| formula | theory | remark | barrier to copper migration by an interstitial or interstitialcy mechanism along [10-1-1] [eV] |
|---|---|---|---|
| Cu diffusion along the (10-12)[1-210] symmetric tilt grain boundary in hcp Ru | r²SCAN | this method missed its lab check; may depend on the cell's width | 1.95 |